1. (11-22) LiCr(TeO3)2 surface (P3): r2SCAN+U (remark: may be polar) specific surface energy 0.77 J m-2